Calculated properties

hydroxyl-covered (0001) face of alpha-Al$_2$O$_3$ bearing 15.3 bridged OH groups per square nanometre, Al atom (bonded to 3 F, and to O of the surface) of intact adsorbed AlF3, surface concentration Γ = 0.73 nm⁻²
functional: r2SCAN ΔSCF on r2SCAN+rVV10 geometries
remark: its lab check passed, but had no case like this; its calibration, in a metal, may not carry over
core-level Al 2p3/2 binding energy (from the vacuum level of the adsorbate-free surface, calibrated to one measured line): 79.50 eV